Simulation summary

* α-gallium nitride, complex of phosphorus at the nitrogen position and the gallium vacancy, charge -3, Cs symmetry: r²SCAN mean distance from P to 3 Ga neighbours (for the defect's P) 2.234 Å, net spin moment 0 μB